Simulation summary

Formula, Case, Theory, Remark, Result
a 3-layer stack of BN in Ab Ca Ab stacking, "sites lettered from the bottom, anions in capitals", r2SCAN+rVV10, not checked against measurements, Eb per interface 20.77 meV Å⁻²
5-layer stack of WS2 in AbA CaC BcB CaC AcA stacking, "anion positions in capital letters, lowest atomic plane first", r2SCAN+rVV10, not checked against measurements, Eb per interface 22.42 meV Å⁻²; electrostatic potential of the top vacuum region relative to the bottom one 54.2 mV; perpendicular 2D polarization P⊥ (positive from bottom to top) 0.480 pC/m